Computed values

| formula | symmetry | case | functional | result |
|---|---|---|---|---|
| tetragonal Pd5SnP | P4/mmm, no. 123 | - | DFT (PBEsol) | volume 15 Å³/atom |
| trigonal LiMnIrO6 | P-31m, no. 162 | - | DFT (PBEsol) | volume 10 Å³/atom |
| tetragonal Cu2HgTiS4 | I-42m, no. 121 | uniaxial [100] strain of +2.25%, laterally clamped | DFT (r2SCAN) | mean electron effective mass 0.66 m_e |
| LaCeCu2Si2 | P-3m1 | - | SevenNet-0 (machine-learned potential) | shear modulus (Hill average) 26.76 GPa; Young's modulus (Hill average) 72.59 GPa; elastic constant C11 135.7 GPa; elastic constant C12 76.85 GPa; elastic constant C13 66.84 GPa; elastic constant C33 90.28 GPa |